Si (space group Fd-3m), interstitial W at the Frank partial of vacancy type, Burgers vector 1/3⟨111⟩, line along ⟨110⟩, fault plane (111), core structure: 5/7 ring, with every atom fourfold, one defect per 15.4 Å of line | HSE06 on r²SCAN geometries (remark: the same calculation in r2SCAN missed its lab check) | binding energy to the dislocation (positive if they attract, Fermi level 0.17 eV above the valence band): 1.53 eV | binding energy to the dislocation (positive if they attract, Fermi level 0.92 eV above the valence band): 1.74 eV
SiC (space group F-43m), In on Si's site at the C core of the Lomer edge dislocation, Burgers vector 1/2⟨110⟩, line along ⟨110⟩, glide plane (001), core structure: 5/7 ring, one defect per 12.3 Å of line | r²SCAN (remark: this method missed its lab check in Si; the crystal between the cell's cores is strongly sheared) | binding energy to the dislocation (positive if they attract, charge -1): 2.61 eV
cubic InP (space group F-43m), vacant P site at the perfect dislocation of pure screw character, Burgers vector 1/2⟨110⟩, line along ⟨110⟩, core structure: glide set, reconstructed with a double period, one defect per 16.7 Å of line | HSE06 on r²SCAN geometries (remark: the same calculation in r2SCAN missed its lab check in Si; may include the metastable core's own relaxation) | binding energy to the dislocation (positive if they attract, charge +1): 1.61 eV | binding energy to the dislocation (positive if they attract, charge -1): 1.88 eV
cubic GaAs (space group F-43m), substitutional Si on the As site at the Ga-core undissociated 60° dislocation, Burgers vector 1/2⟨110⟩, line along ⟨110⟩, glide plane (111), core structure: glide set, with a 5/7 ring and a single period, one defect per 16.0 Å of line | dielectric-dependent r²SCAN hybrid on r²SCAN geometries (remark: the same calculation in r2SCAN missed its lab check in Si; includes the potential of a charged line, which depends on the cell) | binding energy to the dislocation (positive if they attract, charge -1): 0.38 eV